* Si(111), with one H on each top Si atom, etch step (*Si)SiCl3 + Cl2(g) → *SiCl + SiCl4(g) (Cl2 breaking the last Si-Si back bond), 1.15 nm² cell: transition-state theory on HSE06-D3(BJ)//r2SCAN+rVV10 with a CCSD(T) cluster correction (remark: r2SCAN+rVV10 missed its lab check on barriers; a lower path may exist) log10 r (r in s⁻¹ per free site) from the gas phase at 1 Torr, 25 °C -20.9, log10 r (r in s⁻¹ per free site) from the gas phase at 1 Torr, 250 °C -10.9, log10 r (r in s⁻¹ per free site) from the gas phase at 1 Torr, 600 °C -5.5, log10(k/s⁻¹) from the adsorbed state at 25 °C -15.0, log10(k/s⁻¹) from the adsorbed state at 250 °C -3.4, log10(k/s⁻¹) from the adsorbed state at 600 °C 2.8
* diffusion of the Si self-interstitial along the coincidence interface of tetragonal WSi2(110) with Ti-terminated TiN(111), matched at 4:9 surface cells, rotated by 0.2°, TiN strained by 1.2% and 0.4%: DFT (r2SCAN) (remark: this method missed its lab check; an idealized interface) migration barrier E<sub>m</sub>, [-111] direction 0.92 eV, in-plane hopping barrier perpendicular to [-111] 0.92 eV, lowest-direction migration energy relative to bulk 0.47 eV, migration barrier in the easiest direction minus the bulk's, plus the segregation energy -2.63 eV
* bare, unpassivated amorphous InGaZnO<sub>4</sub>, surface Zn atom (bonded to 3 O, and to I of the adsorbate; 0.9 Å below the adsorbate-free surface's top heavy atom; one of 3 alike) beside reacted SiH2I2 (split into H2ISi (on O) and I (on Zn)), coverage 0.86 per nm²: HSE06 ΔSCF on r2SCAN+rVV10 geometries (remark: its lab check passed, but had no case like this; one small patch, and a learned potential made the glass; its calibration, in a metal, may not carry over; other products may be lower) E<sub>B</sub>(Zn 2p3/2) (adsorbate-free surface E<sub>vac</sub> = 0, calibrated to one experimental line) 1028.11 eV
* Sc-doped wurtzite AlN with Sc on 20.8% of cation sites, stress-free, one quasi-random Al38Sc10N48 cell, single domain: hybrid DFT (HSE06) d<sub>33</sub> 11.9 pm/V, d<sub>31</sub> -4.5 pm/V, d<sub>15</sub> -2.6 pm/V, thin-film piezoelectric coefficient d33,f along c, substrate-clamped 7.69 pm/V
* the gas-phase dissociative electron attachment e⁻ + SiClBr3 → SiClBr2⁻ + Br: r2SCAN-D4//ωB97X-D3(BJ) (remark: not checked against measurements) thermochemical threshold at 0 K 0.87 eV
* the reaction SiH2F2* → SiHF2* + H* on Si-terminated NiSi2(111): optB88-vdW//rev-vdW-DF2 (remark: not checked against measurements) reaction energy at infinite separation of the adsorbed species -0.62 eV
* D022 Al3Ti(112) with one adsorbed H atom per cell, 110 Å² surface cell: DFT (r2SCAN) average interfacial Al-H bond length (added atoms to substrate) 1.91 Å, average interfacial Ti-H bond length (added atoms to substrate) 1.86 Å
* a-SiO<sub>2</sub> with CH<sub>3</sub> bonded to surface Si at 4.1 groups/nm², surface Si atom (bonded to 3 O, and to O of the adsorbate; 1.2 Å below the adsorbate-free surface's top heavy atom) beside reacted RuO4 (turned into CH3O4Ru (with CH3 from the slab, on Si)), coverage 0.69 per nm²: r2SCAN+rVV10 (remark: one small patch, and a learned potential made the glass; other products may be lower) shortest Si–O bond 1.63 Å, distance from Si to its farthest bonded O neighbor 1.64 Å, silicon–oxygen bond distance to the adsorbate 1.62 Å
* P + Co system (two neutral atoms in free space), lowest electronic state found, positive if the Co end is positive: scalar-relativistic r2SCAN net electric dipole at a pair distance of 1.1 Å -0.40 D, net electric dipole at a pair distance of 1.2 Å 0.30 D, net electric dipole at a pair distance of 1.3 Å 0.10 D, net electric dipole at a pair distance of 1.4 Å 0.55 D, net electric dipole at a pair distance of 1.5 Å 0.92 D, net electric dipole at a pair distance of 1.6 Å 1.69 D
* CoAl [#221], freestanding (110) thin film (t = 3.99 nm), 20 atomic layers, 300 K, current along [001], by projection on atomic spheres: DFT (PBEsol) relative contribution of atomic layer 1 from the top (aluminum and cobalt) to the ballistic conductance 10.3 %, relative contribution of atomic layer 2 from the top (aluminum and cobalt) to the ballistic conductance 5.5 %, relative contribution of atomic layer 3 from the top (aluminum and cobalt) to the ballistic conductance 4.3 %, relative contribution of atomic layer 4 from the top (aluminum and cobalt) to the ballistic conductance 3.9 %, relative contribution of atomic layer 5 from the top (aluminum and cobalt) to the ballistic conductance 4.2 %, relative contribution of atomic layer 6 from the top (aluminum and cobalt) to the ballistic conductance 4.2 %
* OCCHCO adsorbed on Co(0001): optB88-vdW//rev-vdW-DF2 (remark: the same calculation in rev-vdW-DF2 missed its lab check) reaction energy to form it from the gases H<sub>2</sub>O, CH<sub>4</sub> and H<sub>2</sub> 4.15 eV
* the reactant complex of the gas-phase reaction MoCl5 + SiF(OSiH3)3 → MoCl4F + SiCl(OSiH3)3, doublet; second reactant: a molecular model of a fluoride; surface modeled: silica: ωB97X-D3(BJ) d(Mo–Cl) for the bond broken by the reaction 2.33 Å, MBO of the Mo–Cl bond that breaks in the reaction 0.98, d(Si–F) for the bond broken by the reaction 1.63 Å, MBO of the Si–F bond that breaks in the reaction 0.91, Mo–F distance (bond formed in the reaction) 2.39 Å, MBO of the Mo–F bond that forms in the reaction 0.15
* fcc Ir(100) roughened by a compact island of about half a monolayer of its own atoms, 118 Å² surface cell: r2SCAN + Boltzmann transport (remark: this method missed its lab check) non-specularity 1 − p of electron scattering (0 if specular) 0.789, resistivity increase due to surface scattering times film thickness, per surface, for thick films 5.85 μΩ cm nm
* gas-phase dissociative ionization e⁻ + InH3(OMe2) → InH3 + Me2O⁺ + 2 e⁻: r2SCAN-D4//ωB97X-D3(BJ) (remark: not checked against measurements) thermochemical threshold at 0 K 10.06 eV
* H adsorbed on clean Al(100), coverage 25.1 nm⁻², reaction 1/2 H2(g) → H(surface), 1.27 nm² cell: r2SCAN+rVV10 (remark: this method missed its lab check; a rebuilt layer, which a real surface needn't reach) mean reaction energy between zero coverage and this coverage -0.02 eV, avg. reaction energy, initial coverage 18.9 nm⁻², final coverage as stated 0.05 eV
* noncentrosymmetric orthorhombic Pca2₁ polymorph of HfO<sub>2</sub>, (101) film at +1% biaxial strain: r2SCAN+rVV10 volume per cation 33.48 Å^3, mean anion polar displacement (fluorite reference) 0.278 Å, mean in-plane stress (tensile positive) 3.9 GPa
* amorphous Ga-Zn oxide (Ga:Zn = 1:5), O atom (bonded to 4 Zn; 3.57 Å from the defect) (the higher in coupling of 2 such) at an O vacancy holding one H (charge -1; as H on metal; the missing O was bonded to 4 Zn; nearest metals Zn at 1.4 Å, Zn at 1.6 Å, Zn at 1.8 Å, Zn at 2.2 Å and Zn at 3.6 Å): HSE06 on r2SCAN geometries (remark: such values missed their lab check; a learned potential made the glass; metals trap two of the electrons, and in HSE06 such forms are almost never as stable as charge +1) electric quadrupole coupling constant C_Q of the O-17 nucleus 3.42 MHz
* substitutional F on the O site in amorphous In-Zn-O (In:Zn = 1:1), at an O site originally bonded to In at 2.10 Å, In at 2.14 Å, In at 2.17 Å, In at 2.18 Å, Fermi level at the conduction band minimum, against ½F2 and ½O2: HSE06 (relaxed in HSE06) (remark: a learned potential made the glass; not checked against measurements; one site in one model) energy of formation for charge state +1 -1.03 eV, energy of formation for charge state -1 1.35 eV
* aqueous equilibrium [SiO(OH)3]⁻ + C6H6O3 ⇌ [Si(C6H5O3)(OH)4]⁻, ligand, in any protonation state: maltolate: PBE0-D3(BJ)/SMD//B3LYP-D4 with 12 explicit outer waters (remark: not checked against measurements, and ωB97M-V/SMD's mean absolute error on binding constants is 1.8 log units) log K<sub>eq</sub> at 25 °C -5.0
* short-circuited Pt(001)/PbTiO<sub>3</sub>(001)/Pt(001) capacitor with a tetragonal P4mm film, 17 cation planes thick, ending in TiO2, fcc Pt strained to fit the film, abrupt single-domain model, with Nb in place of all the outermost cations at its top interface, polarized toward the top interface, planes counted from the interface that the polarization points away from: r2SCAN+rVV10 (remark: not checked against measurements) PDOS of cation plane 1 at the Fermi level 0.041 per eV per cation, PDOS of cation plane 2 at the Fermi level 0.0033 per eV per cation, PDOS of cation plane 3 at the Fermi level 0.00089 per eV per cation, PDOS of cation plane 4 at the Fermi level 0.00011 per eV per cation, PDOS of cation plane 5 at the Fermi level 2.3e-05 per eV per cation, PDOS of cation plane 6 at the Fermi level 1e-05 per eV per cation
* the aqueous equilibrium [Ni(H2O)6]²⁺ + CHN4⁻ ⇌ [Ni(CHN4)(H2O)5]⁺ + H2O, ligand, in any protonation state: tetrazolate: r2SCAN-D4/SMD//B3LYP-D4 with no outer waters (remark: the same calculation in ωB97M-V/SMD missed its lab check; the method's mean absolute error on like measurements is 8.8 log units) base-10 logarithm of the binding constant K at 25 °C 8.2
* glassy SiO_x at x = 1.5 (Si<sub>44</sub>O<sub>66</sub> structural model), one H2O molecule, at one cell's lowest site, centred 2.79 Å from the nearest atom of the undisturbed glass, closest contact H to O 2.07 Å: r2SCAN+rVV10 (remark: not checked against measurements; the glass is a bond-switching model) incorporation energy E<sub>inc</sub> (free-gas reference, negative means bound) -0.67 eV, ΔZPE of dissolution 0.07 eV
* ZrN [#225], N lattice sites left vacant at random, 2.9 per 100 lattice sites, or 6% of the N sites: DFT (PBEsol) typical spacing from one nitrogen atom to the closest other nitrogen atom 3.21 Å, typical d<sub>NN</sub>(N→Zr) 2.26 Å, typical spacing from one zirconium atom to the closest other zirconium atom 3.17 Å
* the aqueous cleavage of the Ti-N bond of Ti(OH)3-NHTi(OH)3 (a cluster model of the oxidised surface of a nitride of Ti) by HF with H3O⁺, 3 further explicit waters, etchant at 1 mol/L, its parts already together, a path on which the metal first binds the new group: r2SCAN-D4/SMD//B3LYP-D4 (remark: this method missed its lab check; the change with temperature is unreliable; the metal has fewer neighbors than in many solids, so may react far more easily than its film; the metal may hold too few waters; ωB97M-V's barriers on metals are below measured ones; forms with a further bridge, which can be much lower, were left out) log10 of the pseudo-first-order Eyring rate constant per bond in s⁻¹ at 80 °C and 1 mol/L preassociated etchant 10.6